Calculated properties

1. TiSnSe4 (C2/m), sheet, 2 layers: rev-vdW-DF2 density of states within about 0.2 eV of the Fermi level 0.264 states/eV per atom
2. (11-20)-oriented PdCo surface (P-6m2), film thickness 7.9 Å: PBEsol density of states within about 0.2 eV of the Fermi level 1.252 states/eV per atom, spin polarisation near the Fermi level -75.06 %, largest spin moment on one atom 2.000 μB
3. Ti2NbN3 (Immm): PBEsol density of states within about 0.2 eV of the Fermi level 0.403 states/eV per atom
4. NiPtSi2 (Pmc21): PBEsol density of states within about 0.2 eV of the Fermi level 0.248 states/eV per atom